Relaxed structures from a DFT study of CH3CH(CH2)CH3 adsorbed on Al-terminated θ-CuAl2(001) precovered with 8.2 N per nm²

They can include metastable forms and reference structures, such as a clean host or a free molecule. Learned potentials proposed many of the starting structures, and made any amorphous part.

A slab (Al64C4Cu24H9N12), relaxed in rev-vdW-DF2 with the first 48 atoms held:
113
Lattice="12.0884 0 0 0 12.0884 0 0 0 25" pbc="T T F"
Al 3.979 0.957 6
Al 10.023 0.957 6
Al 0.957 2.065 6
Al 7.001 2.065 6
Al 5.088 3.979 6
Al 11.132 3.979 6
Al 2.065 5.088 6
Al 8.11 5.088 6
Al 3.979 7.001 6
Al 10.023 7.001 6
Al 0.957 8.11 6
Al 7.001 8.11 6
Al 5.088 10.023 6
Al 11.132 10.023 6
Al 2.065 11.132 6
Al 8.11 11.132 6
Cu 0 0 7.218
Cu 6.044 0 7.218
Cu 3.022 3.022 7.218
Cu 9.066 3.022 7.218
Cu 0 6.044 7.218
Cu 6.044 6.044 7.218
Cu 3.022 9.066 7.218
Cu 9.066 9.066 7.218
Al 2.065 0.957 8.435
Al 8.11 0.957 8.435
Al 5.088 2.065 8.435
Al 11.132 2.065 8.435
Al 0.957 3.979 8.435
Al 7.001 3.979 8.435
Al 3.979 5.088 8.435
Al 10.023 5.088 8.435
Al 2.065 7.001 8.435
Al 8.11 7.001 8.435
Al 5.088 8.11 8.435
Al 11.132 8.11 8.435
Al 0.957 10.023 8.435
Al 7.001 10.023 8.435
Al 3.979 11.132 8.435
Al 10.023 11.132 8.435
Cu 0 0 9.653
Cu 6.044 0 9.653
Cu 3.022 3.022 9.653
Cu 9.066 3.022 9.653
Cu 0 6.044 9.653
Cu 6.044 6.044 9.653
Cu 3.022 9.066 9.653
Cu 9.066 9.066 9.653
Al 5.207 9.875 10.638
Al 11.192 3.879 10.684
Al 8.234 5.161 10.695
Al 8.161 11.225 10.738
Al 5.114 3.888 10.756
Al 2.109 5.168 10.806
Al 11.168 9.953 10.843
Al 2.104 11.179 10.797
Al 3.994 1.07 10.899
Al 1.02 1.944 10.858
Al 7.048 2.005 10.921
Al 4.075 7.027 10.9
Al 10.036 7.171 10.921
Al 7.148 7.96 10.938
Al 1.043 8.054 10.879
Al 10.169 1.036 10.95
Cu 9.124 3.178 12.044
Cu 6.165 5.795 11.987
Cu 11.89 5.985 11.999
Cu 3.202 9.177 11.981
Cu 5.898 11.905 11.973
Cu 3.084 3.277 12.239
Cu 8.97 9.262 12.152
Cu 0.077 11.758 12.279
Al 0.762 3.795 12.926
Al 9.722 11.368 13.103
Al 1.895 0.959 13.259
Al 6.711 9.536 13.316
Al 1.185 9.632 13.523
Al 4.233 5.108 13.609
Al 10.434 7.946 13.681
Al 4.497 2.017 13.803
Al 7.147 3.627 13.91
N 6.183 5.215 13.923
N 12.012 5.173 13.925
N 5.971 11.166 13.873
N 9.037 3.576 14.027
Al 10.085 5.136 14.043
N 3.102 9.561 13.961
Al 4.11 11.128 14.032
Al 1.207 6.608 14.149
N 0.187 8.172 14.126
Al 7.078 0.524 14.214
Al 7.261 6.772 14.151
Al 4.131 7.98 14.169
N 5.989 8.127 14.25
N 8.877 0.385 14.304
N 3.359 0.658 14.305
N 3.084 6.444 14.262
N 9.153 6.693 14.318
N 6.233 2.127 14.357
Al 9.808 1.935 14.502
H 0.153 2.565 15.286
H 11.759 0.919 15.703
C 11.402 1.967 15.689
H 9.953 4.23 16.681
H 11.717 4.502 16.778
C 11.107 2.431 17.133
H 8.984 1.92 17.198
C 10.877 3.941 17.216
H 10.06 0.582 17.66
C 9.921 1.671 17.731
H 11.998 2.201 17.75
H 10.753 4.271 18.259
H 9.768 1.933 18.789

A slab (Al64C4Cu24H9N12), relaxed in rev-vdW-DF2 with the first 48 atoms held:
113
Lattice="12.0884 0 0 0 12.0884 0 0 0 25" pbc="T T F"
Al 3.979 0.957 6
Al 10.023 0.957 6
Al 0.957 2.065 6
Al 7.001 2.065 6
Al 5.088 3.979 6
Al 11.132 3.979 6
Al 2.065 5.088 6
Al 8.11 5.088 6
Al 3.979 7.001 6
Al 10.023 7.001 6
Al 0.957 8.11 6
Al 7.001 8.11 6
Al 5.088 10.023 6
Al 11.132 10.023 6
Al 2.065 11.132 6
Al 8.11 11.132 6
Cu 0 0 7.218
Cu 6.044 0 7.218
Cu 3.022 3.022 7.218
Cu 9.066 3.022 7.218
Cu 0 6.044 7.218
Cu 6.044 6.044 7.218
Cu 3.022 9.066 7.218
Cu 9.066 9.066 7.218
Al 2.065 0.957 8.435
Al 8.11 0.957 8.435
Al 5.088 2.065 8.435
Al 11.132 2.065 8.435
Al 0.957 3.979 8.435
Al 7.001 3.979 8.435
Al 3.979 5.088 8.435
Al 10.023 5.088 8.435
Al 2.065 7.001 8.435
Al 8.11 7.001 8.435
Al 5.088 8.11 8.435
Al 11.132 8.11 8.435
Al 0.957 10.023 8.435
Al 7.001 10.023 8.435
Al 3.979 11.132 8.435
Al 10.023 11.132 8.435
Cu 0 0 9.653
Cu 6.044 0 9.653
Cu 3.022 3.022 9.653
Cu 9.066 3.022 9.653
Cu 0 6.044 9.653
Cu 6.044 6.044 9.653
Cu 3.022 9.066 9.653
Cu 9.066 9.066 9.653
Al 11.211 3.924 10.669
Al 2.136 5.224 10.695
Al 5.227 9.899 10.671
Al 8.207 11.272 10.683
Al 5.147 3.853 10.808
Al 8.119 5.1 10.764
Al 11.143 10 10.843
Al 2.079 11.194 10.8
Al 4.04 1.025 10.904
Al 0.996 1.96 10.869
Al 7.098 1.964 10.925
Al 4.155 7.108 10.921
Al 9.977 7.074 10.854
Al 1.021 8.114 10.881
Al 10.216 1.013 11.035
Al 7.063 7.905 10.979
Cu 9.247 3.169 12.017
Cu 11.944 6.096 11.961
Cu 8.914 9.216 11.996
Cu 3.194 9.252 11.994
Cu 6.074 11.837 12.015
Cu 2.936 3.221 12.143
Cu 6.09 5.709 12.19
Cu 0.027 11.784 12.349
Al 0.752 3.95 12.933
Al 3.649 5.423 13.054
Al 1.982 0.92 13.194
Al 9.74 11.475 13.404
Al 7.202 3.897 13.532
Al 1.234 9.819 13.612
Al 4.501 2.195 13.696
Al 7.406 6.968 13.844
N 9.079 3.821 13.927
Al 10.13 5.369 13.925
N 12.037 5.381 13.882
N 9.031 9.8 13.93
N 3.196 9.701 13.97
Al 7.113 9.768 14.03
Al 4.255 11.242 14.03
N 6.133 11.351 14.01
Al 4.223 8.093 14.128
Al 10.292 8.392 14.137
N 3.469 0.766 14.25
Al 7.104 0.86 14.182
N 6.235 2.468 14.197
N 2.949 6.701 14.205
Al 1.085 6.893 14.171
N 8.892 0.716 14.335
N 9.223 6.892 14.303
N 6.116 8.244 14.341
N 0.095 8.475 14.272
Al 9.844 2.237 14.524
H 0.214 2.834 15.281
H 11.8 1.198 15.702
C 11.455 2.25 15.69
H 9.984 4.489 16.676
H 11.742 4.8 16.749
C 11.184 2.721 17.136
H 9.075 2.158 17.249
C 10.919 4.227 17.205
H 10.194 0.855 17.708
H 0.004 2.518 17.735
C 10.028 1.941 17.767
H 10.803 4.566 18.245
H 9.891 2.214 18.824

A slab (Al64Cu24N12), relaxed in rev-vdW-DF2 with the first 48 atoms held:
100
Lattice="12.0884 0 0 0 12.0884 0 0 0 25" pbc="T T F"
Al 3.979 0.957 6
Al 10.023 0.957 6
Al 0.957 2.065 6
Al 7.001 2.065 6
Al 5.088 3.979 6
Al 11.132 3.979 6
Al 2.065 5.088 6
Al 8.11 5.088 6
Al 3.979 7.001 6
Al 10.023 7.001 6
Al 0.957 8.11 6
Al 7.001 8.11 6
Al 5.088 10.023 6
Al 11.132 10.023 6
Al 2.065 11.132 6
Al 8.11 11.132 6
Cu 0 0 7.218
Cu 6.044 0 7.218
Cu 3.022 3.022 7.218
Cu 9.066 3.022 7.218
Cu 0 6.044 7.218
Cu 6.044 6.044 7.218
Cu 3.022 9.066 7.218
Cu 9.066 9.066 7.218
Al 2.065 0.957 8.435
Al 8.11 0.957 8.435
Al 5.088 2.065 8.435
Al 11.132 2.065 8.435
Al 0.957 3.979 8.435
Al 7.001 3.979 8.435
Al 3.979 5.088 8.435
Al 10.023 5.088 8.435
Al 2.065 7.001 8.435
Al 8.11 7.001 8.435
Al 5.088 8.11 8.435
Al 11.132 8.11 8.435
Al 0.957 10.023 8.435
Al 7.001 10.023 8.435
Al 3.979 11.132 8.435
Al 10.023 11.132 8.435
Cu 0 0 9.653
Cu 6.044 0 9.653
Cu 3.022 3.022 9.653
Cu 9.066 3.022 9.653
Cu 0 6.044 9.653
Cu 6.044 6.044 9.653
Cu 3.022 9.066 9.653
Cu 9.066 9.066 9.653
Al 5.209 9.893 10.65
Al 11.217 3.847 10.678
Al 8.239 5.228 10.661
Al 8.196 11.255 10.73
Al 5.054 3.905 10.793
Al 2.082 5.135 10.838
Al 11.193 9.944 10.83
Al 2.125 11.179 10.775
Al 4.011 1.077 10.908
Al 1.062 1.944 10.902
Al 7.021 2.04 10.899
Al 4.058 7.021 10.897
Al 10.089 7.193 10.941
Al 1.057 8.016 10.914
Al 7.147 7.974 10.944
Al 10.207 1.086 10.976
Cu 9.045 3.302 11.99
Cu 6.156 5.8 11.99
Cu 11.917 5.873 12.009
Cu 3.208 9.188 11.982
Cu 5.946 11.935 11.981
Cu 8.982 9.282 12.144
Cu 2.971 3.242 12.278
Cu 0.133 11.726 12.262
Al 9.802 11.351 13.103
Al 0.323 3.442 13.305
Al 6.737 9.576 13.322
Al 1.854 0.983 13.368
Al 1.212 9.659 13.54
Al 4.211 5.11 13.614
Al 10.444 8.009 13.704
Al 4.519 2.025 13.798
N 6.164 5.25 13.934
N 11.97 5.201 13.944
N 6.049 11.224 13.889
Al 10.025 2.045 13.971
Al 7.149 3.676 13.973
N 9.026 3.658 14.005
N 3.135 9.593 13.959
Al 4.171 11.151 14.039
Al 10.051 5.215 14.063
Al 1.196 6.604 14.118
Al 7.245 6.814 14.149
N 0.205 8.197 14.117
N 9.023 0.504 14.225
Al 7.192 0.588 14.206
N 3.078 6.464 14.245
Al 4.132 7.997 14.167
N 5.986 8.172 14.242
N 3.387 0.665 14.31
N 6.26 2.147 14.342
N 9.136 6.777 14.327
